initially bare tetragonal SrTiO3(001), TiO2-ended, after replacing 9.9 O per nm² by S, reaction O(surface) + H2S(g) → S(surface) + H2O(g), A = 1.21 nm² per surface cell / HSE06//r2SCAN+rVV10 (remark: not checked against measurements; a rebuilt layer, which a real surface needn't reach) / average reaction energy from zero to this coverage 0.01 eV / average reaction energy from 7.4 per nm² to this coverage -0.06 eV
(0001) surface of β-Si3N4 bearing 6.0 NH2 and 6.0 NH per square nanometer, loss peak (mostly the N-H stretch of hydrogen-bonded NH2 bonded to Hf and Si) in the infrared difference spectrum (after less before, reacting groups only, field normal to the surface, 20 cm-1 line width) of the step N-HfCl3* + N2H4 → N-HfCl2(NHNH2)* + HCl (earlier: HfCl4 binds at N-H and loses Cl as HCl), A_cell = 1.5 nm² / r2SCAN+rVV10 (remark: such values missed their lab check in r2SCAN+rVV10; the product may have lower forms) / harm. freq. 3320 1/cm
low quartz (SiO2), N–Zr complex (N_O–Zr_Si), charge +2, spin 1/2, about C1 symmetry, nucleus: O with 2 Si at 1.58 to 1.64 Å, 2.75 Å from the atom with the most spin / PBEsol on HSE06 geometries / isotropic hyperfine interaction with the oxygen-17 nucleus -3.61 MHz / A_dip(¹⁷O) (A∥ = A_iso + 2A_dip) -5.25 MHz / electric quadrupole interaction constant eQV_zz/h of O-17 -5.03 MHz / atomic spin population (Voronoi partitioning) 0.029 electrons
breakdown of HfH(NH2)Cl2 already adsorbed on Hf/N-terminated HfN(100) into HfHCl2* and NH2* / harmonic transition-state theory on r2SCAN+rVV10//rev-vdW-DF2 (remark: the same calculation in rev-vdW-DF2 missed its lab check on barriers) / log10 of the rate constant of the forward reaction in s⁻¹ at 200 °C -4.3 / log10 of the rate constant of the forward reaction in s⁻¹ at 300 °C -1.3 / log10 of the rate constant of the forward reaction in s⁻¹ at 400 °C 0.8 / base-10 logarithm of the per-site reverse rate constant in s⁻¹ at 300 °C and unit coverages 9.2
anatase TiO2 (I41/amd), Ti vacancy, total magnetic moment 1 μB for q = -1 and 0 μB for q = -2, metastable configuration at q = -2 / r²SCAN (remark: one charge is never the lowest (negative U); this method missed its lab check) / double acceptor level (2-/-) above Ev 1.50 eV / double acceptor level (2-/-) below Ec 1.02 eV
surface reaction CHCHCCH(O)CH2CH2CC(ads) + O(ads) → CCHCCH(O)CH2CH2CC(ads) + OH(ads) on Ir(100) / optB88-vdW//rev-vdW-DF2 (remark: not checked against measurements) / energy change of the surface reaction, each species adsorbed on its own 0.34 eV
wurtzite GaN, Ge–N complex (Ge_Ga–N_i), charge +1, spin 1/2, about C1 symmetry, nucleus: N with 1 N at 1.33 Å, 1 Ge at 1.80 Å and 1 Ga at 1.91 Å, part of the defect, 1.33 Å from the atom with the most spin / r2SCAN on HSE06 geometries (remark: in a test radical the isotropic part was over 25% off the all-electron value) / ¹⁴N Fermi contact hyperfine constant 16.9 MHz / nitrogen-14 anisotropic hyperfine parameter (A∥ − a)/2 15.5 MHz
clean Au(111), ordered monolayer of the phosphonic acid C6H2F5O3P (R-PO(OH)2 → RPO3H* + ½ H2, R = pentafluorophenyl), 3.43 molecules/nm², 2 per cell / rev-vdW-DF2 (remark: not checked against measurements; without the herringbone reconstruction) / ΔE_rxn per molecule (vs uncoated surface + gas, negative if favourable) -0.74 eV / area-normalized reaction energy with respect to the uncoated substrate and the vapor (negative values favorable) -2.5 eV/nm² / bare-substrate work function 5.47 eV
monoclinic Al7BN8 (Cm), Mn-on-Al substitution, chemically ordered alloy, 4b site, 4 N neighbors, mean bond length 1.90 Å / DD-RSH-CAM (remark: less sure for a partly filled d or f shell; a charge may not be stable; the carriers may be the host's own; this method missed its lab check) / double acceptor level (2-/-) above Ev 5.61 eV / double acceptor level (2-/-) below Ec 0.28 eV
SiH3N(CH3)2 adsorbed on Co/Si-terminated CoSi(100) precovered with 3.2 Me-amd per nm², 1.56 nm² cell, Me-amd: N,N'-dimethylacetamidinate / rev-vdW-DF2 (remark: this method missed its lab check on clean surfaces; it may split as it lands; an adsorbed state may be short-lived; the layer has a lower arrangement that the search missed; the clean surface's cell may differ in width) / shift in adsorption energy vs. the clean surface (positive if weaker) 1.55 eV
sphalerite-type CdTe, Br-on-Te substitution / DD-RSH-CAM + a hydrogenic model with r2SCAN's band mass (remark: spin-orbit coupling matters here, and is left out; this method missed its lab check) / donor level (0/+) above Ev 1.95 eV / donor level (0/+) below Ec 0.01 eV; vs expt.: CdTe (F-43m): defect level below the conduction band 25 meV (for Br, donor, Br on Te site, halogen-compensated semi-insulating, transient EBC drift mobility), defect level below the conduction band 25 meV (for Br, donor, halogen on Te site, electron trap depth, transient EBC)
low-density a-InGaZnO4 model with ρ = 5.24 g·cm⁻³, O atom (neighbours Zn at 2.02 Å (which has 4 O), In at 2.07 Å (6 O), Zn at 2.14 Å (5 O), In at 2.18 Å (4 O); 5.28 Å from the defect) at an O vacancy holding one H (charge 0; as H on metal; the missing O was bonded to 2 Ga and 1 Zn; nearest metals Ga at 1.7 Å, Zn at 2.0 Å, Ga at 2.3 Å, Zn at 3.0 Å and Zn at 3.4 Å) / r²SCAN (remark: a learned potential made the glass; it may ionize in a larger cell; this form is never the stable one in HSE06) / integrated s spin density within the atom's PAW sphere 0.008 electrons / p spin population ρp inside the atom's PAW sphere 0.073 electrons
TaN(001)/m-HfO2(001)/TaN(001) stack, O atom (bonded to 2 Hf at 1.90 to 1.95 Å with an angle of 140°; 2.5 Å from the defect's centre; 2.7 Å into the monoclinic HfO2(001) from the electrode's outer plane) at an O vacancy (1.9 Å into the monoclinic HfO2(001) from the electrode's outer plane) in a stack / LAK ΔSCF on r2SCAN geometries (remark: atoms' shifts narrowly missed their lab check; one small model of the interface; the stack has a lower, rebuilt form; atoms move off their sites) / EB(O 1s, with defect) − EB(O 1s, same atom without defect) -0.38 eV
Si(100)-2×1 with both atoms of every dimer capped by a single H, reaction Si-H* + Mn(iPr-amd)2 → Si-Mn(iPr-amd)* + HiPr-amd (ligand exchange on a hydrogen-ended surface; iPr-amd = N,N'-diisopropylacetamidinato), lateral cell area of 1.18 nm² / rev-vdW-DF2//r2SCAN+rVV10 (remark: not checked against measurements) / pre-reaction adsorption energy, negative when bound -0.70 eV / overall reaction energy, from separated reactants to separated products 0.46 eV / energy of reaction from isolated reactants to isolated products, at the best site identified 0.26 eV / reaction energy ΔE, separated reactants → adsorbed products (before desorption) -1.02 eV / desorption energy of the gas-phase product 1.48 eV
amorphous multicomponent oxide with In, Ga and Zn cations in a mole ratio of 3:1:1, O atom (bonded to 3 In and 1 Zn; 3.88 Å from the defect) at an O vacancy (charge +2; the missing O was bonded to 4 In; nearest metals In at 2.2 Å, In at 2.4 Å, In at 2.5 Å, In at 2.8 Å and Zn at 3.3 Å) / LAK on r2SCAN geometries (remark: such values missed their lab check; a learned potential made the glass; includes a lasting rearrangement of the glass) / ¹⁷O QCC (C_Q) -3.00 MHz
amorphous In-Ga-Zn oxide (In:Ga:Zn = 2:1:3), Zn atom (bonded to 3 O; to 4 O without the defect; 2.57 Å from the defect) at an O vacancy holding two H (charge +2; as one H on metal and a hydroxyl; the missing O was bonded to 2 In and 2 Zn; nearest metals In at 2.1 Å, In at 2.2 Å, Zn at 2.6 Å, Zn at 3.1 Å and Zn at 3.2 Å) / HSE06 on r2SCAN geometries (remark: such values missed their lab check; a learned potential made the glass) / C_Q (e²qQ/h) of ⁶⁷Zn 44.6 MHz
rutile TiO2 with 1 Dy for Ti and 1 Ta for Ti in 16 formula units, lowest arrangement found, stress-free, space group Cm / r2SCAN+rVV10 (remark: not checked against measurements; the rutile cell can't hold a distortion that may lower it) / average length of the bonds to titanium 1.956 angstrom / shortest bond distance involving titanium 1.858 angstrom / ECN of Ti 5.9 / maximum titanium offset with respect to its site in the ideal structure 0.12 angstrom / average length of the bonds to dysprosium 2.188 angstrom / shortest bond distance involving dysprosium 2.160 angstrom
amorphous multicomponent oxide with In, Ga and Zn cations in a mole ratio of 1:1:2, Ga atom (bonded to 4 O; 3.26 Å from the defect) at an O vacancy holding one H (charge -1; as H on metal; the missing O was bonded to 1 Ga and 2 Zn; nearest metals Zn at 1.6 Å, Ga at 1.7 Å, Zn at 2.1 Å, Zn at 3.2 Å and Ga at 3.3 Å) / r²SCAN (remark: not checked against measurements; a learned potential made the glass; it may ionize in a larger cell; metals trap two of the electrons, and in HSE06 such forms are almost never as stable as charge +1; without the cell's charged background, about 0.2 eV higher per unit of positive charge; with the core hole its sign may differ) / initial-state Ga 1s core-level shift (CLS) from the mean Ga binding energy in the defect-free film -0.21 eV / Ga 1s BE shift (initial state only, same atom, defective minus pristine) -0.20 eV
cubic GaAs, Cu-on-Ga substitution, net magnetization 1 μB (q = -1), 0 μB (q = -2) / r²SCAN (remark: from an extrapolated curve; such barriers missed their lab check, and real ones can be far lower) / Eb,p (classical, CC diagram, q = -2 before capture) 0.64 eV
cubic TaC (Fm-3m), freestanding 0.67-nm-thick (100)-oriented thin film, 3-layer slab / PBEsol on rescaled r2SCAN geometries (remark: this method missed its lab check on elements' work functions) / workfunction ϕ 3.58 eV
amorphous-phase GeSe2, reaction Se-Se + H2 → Se-H + H-Se of one molecule with one Se-Se bond, one 2.35 Å bond taken as representative, with the attacked Se bonded to 1 Se and 1 Ge and the leaving Se bonded to 1 Se and 1 Ge at an angle of 94° to the bond / r2SCAN+rVV10 (remark: a learned potential made the glass) / ΔZPE of the pre-reaction complex (vs. free molecule + bare glass) 0.05 eV / ZPE correction to the reaction energy (from the gas-phase molecule and pristine glass) 0.12 eV
sapphire (Al2O3), N–Y complex (N_O–Y_Al), most stable geometry for each charge state / DD-r2SCAN (remark: the pair may not be bound; not checked against measurements) / min eig(Pij), elastic dipole tensor, q = -1, EF − E_VBM = 0 (positive for expansion) 14.9 eV / intermediate principal value of the force dipole tensor (elastic dipole, positive for dilation of the crystal) in the -1 charge state, EF at the valence band top 34.9 eV / largest principal value of the elastic dipole tensor in charge state -1 with the Fermi level at the VBM (positive for lattice expansion) 36.7 eV
RuCl4* → RuCl3* + Cl* on Ru(0001) already carrying 13.8 × 10¹⁴ Al adatoms/cm², lateral cell area: 1.02 nm² / RPBE//rev-vdW-DF2 (remark: further bonds break past the saddle) / barrier height from the adsorbed reactant to the transition state 0.38 eV / transition-state energy relative to the gas-phase reactant -3.80 eV / TS energy shift, covered minus clean surface, gas-referenced -0.18 eV
amorphous multicomponent oxide with In, Ga and Zn cations in a mole ratio of 1:4:1, O atom (bonded to 3 Ga; 2.52 Å from the defect) at interstitial H (charge -1; as H on metal; nearest metals Ga at 1.7 Å, Zn at 1.8 Å, Ga at 2.8 Å, Ga at 3.0 Å and Ga at 3.1 Å) / r²SCAN (remark: not checked against measurements; a learned potential made the glass; usually not the lowest form at this charge; without the cell's charged background, about 0.2 eV higher per unit of positive charge; with the core hole its sign may differ) / initial-state O 1s core-level shift (CLS) from the mean O binding energy in the defect-free film -0.69 eV / O 1s BE shift (initial state only, same atom, defective minus pristine) -0.39 eV
gaseous V(vinyl)3, name: trivinylvanadium / ωB97M-V//ωB97X-D3(BJ) (remark: not checked against measurements) / EA (adiabatic, to the rearranged anion) 1.22 eV
amorphous multicomponent oxide with In, Ga and Zn cations in a mole ratio of 4:1:1, Zn atom (bonded to 5 O at 1.92 to 2.28 Å), undefected host, quenched structure no. 6 / r2SCAN with semicore states (remark: such values missed their lab check; a learned potential made the glass) / C_Q (e²qQ/h) of ⁶⁷Zn -24.7 MHz
dissociation of adsorbed CH3CH2I into adsorbed C2H5 and I on I-precovered Mo(110) (5.3 I atoms per nm²), lateral cell area: 1.12 nm² / RPBE//rev-vdW-DF2 (remark: not checked against measurements; the layer rearranges into a higher form than its reference, and a lower one may exist) / energy change of the surface reaction, each species adsorbed on its own -0.28 eV
m-HfO2 (001) slab in vacuum (P21/c, 6 cation layers), unterminated 2×1 slab cell, 53 Å², 1 Y replacing Hf with 1 H at interstitial sites, dopants in the middle of the slab / r2SCAN on r2SCAN+rVV10 geometries (remark: not checked against measurements) / Y solution energy with bixbyite Y2O3 and H2O as sources and monoclinic HfO2 as sink 0.354 eV per Y / size of the change in the vacuum-level discontinuity caused by doping 0.28 eV
4H-SiC (P63mc), Mg on Si's site next to P on Si's site, 4H polytype, charge 0, spin 1/2, on the quasi-cubic site of Si and the quasi-cubic site of Si, about C1 symmetry, nucleus: Si with 4 C at 1.87 to 1.89 Å, 1.87 Å from the atom with the most spin / HSE06 / atomic spin population (Voronoi partitioning) 0.006 electrons / PAW-sphere s spin population of the atom -0.003 electrons / p contribution to the site's PAW-sphere spin magnetisation -0.007 electrons / d-orbital spin population in the atom's PAW sphere 0.011 electrons
near-interfacial nitrogen vacancy in the SiO2/GaN(1-100) system, depth in GaN = 0.5 Å relative to interface 1, first-shell neighbours 3×Ga, 1×Si / HSE06 (remark: one site in one model; shallow levels aren't counted; the defect moves or rebonds away from this site; includes a wider rearrangement of the stack; the carrier is trapped on other atoms nearby) / lowest-energy charge state with the Fermi level at the GaN valence band edge 3 e / equilibrium charge state with EF at the conduction band edge of GaN -1 e
gas-phase dissociative ionization e⁻ + Mn(EtCp)(OH) → Mn(EtCp) + OH⁺ + 2 e⁻ / PBE0-D3(BJ)//ωB97X-D3(BJ) (remark: not checked against measurements) / reaction threshold energy from thermochemistry at 0 K 17.01 eV
SnF4(001) surface, reaction Sn(SCH3)3* + F* + CH3SH(g) → Sn(SCH3)4* + HF(g) at a top Sn atom (originally bonded to 6 F), A = 1.65 nm² per surface cell / r2SCAN+rVV10 (remark: not checked against measurements; a state may be metastable) / ΔE of ligand uptake 0.05 eV